Task: estimate the r2SCAN+rVV10 and r2SCAN result for Sr5As3H (P6_3/mcm, No. 193).
Answer: average energy of the polar longitudinal-optic modes 22 meV